{"compound": "Ni2BiS", "space_group": "I-42d", "method": "r²SCAN", "mean Bader basin volume V_Bader of Ni [Å^3]": 13.6, "mean Bader basin volume V_Bader of Bi [Å^3]": 26.9, "mean Bader basin volume V_Bader of S [Å^3]": 17.9}
{"compound": "ZrNbNi2Ge4", "space_group": "P4mm, No. 99", "method": "r²SCAN", "σ_abs/V for a small spherical nanoparticle in water at λ = 400–700 nm [μm²/μm³]": 12, "σ_abs/V for a small spherical nanoparticle in water at λ = 700–1350 nm [μm²/μm³]": 4.1}
{"compound": "PdSn4", "space_group": "P4/nbm", "method": "r²SCAN", "σ_abs/V for a small spherical nanoparticle in water at λ = 400–700 nm [μm²/μm³]": 11, "σ_abs/V for a small spherical nanoparticle in water at λ = 700–1350 nm [μm²/μm³]": 2.2}
{"compound": "Na2RhF5", "space_group": "Cmcm, No. 63", "method": "r²SCAN", "density-of-states mass of conduction electrons [m_0]": 5.7, "effective conduction band density of states (300 K) [cm⁻³]": 3.4e+20, "spacing of the two lowest CBs [eV]": 0.00, "hole effective mass [m_0]": 7.6, "m*_DOS,h [m_0]": 18, "hole effective density of states (Nv) at 300 K [cm⁻³]": 1.9e+21}
{"compound": "Ba2AuGa", "space_group": "P21/m", "method": "r²SCAN", "spectral reflectance R(λ) at 450 nm [%]": 42, "spectral reflectance R(λ) at 550 nm [%]": 47, "spectral reflectance R(λ) at 633 nm [%]": 51, "spectral reflectance R(λ) at 650 nm [%]": 52}
{"compound": "Fe4CoSi", "space_group": "P4/mmm, No. 123", "method": "r²SCAN", "elastic stiffness C11 [GPa]": 271, "elastic stiffness C12 [GPa]": 155, "elastic stiffness C13 [GPa]": 150, "elastic stiffness C33 [GPa]": 326, "elastic stiffness C44 [GPa]": 127, "elastic stiffness C66 [GPa]": 151}
{"compound": "La6CAs2", "space_group": "P21/c, No. 14", "method": "r²SCAN+rVV10", "La 5d orbital occupancy per atom": 2.1, "La 4f orbital occupancy per atom": 0.2, "lanthanum 4f band centre (filled states only, Fermi level at zero) [eV]": -1.50, "C 2p orbital occupancy per atom": 3.0, "carbon 2p band centre (filled states only, Fermi level at zero) [eV]": -2.02, "As 4s orbital occupancy per atom": 1.5}
{"compound": "CaMg2Sn3", "space_group": "Cmmm, No. 65", "method": "r²SCAN", "formation energy [eV per atom]": -0.3}